At the PET-OMat-S (machine-learned potential) level, Ta2MoHg (space group Fm-3m) (at 12 GPa) shows a volume per atom of 17 Å³ per atom.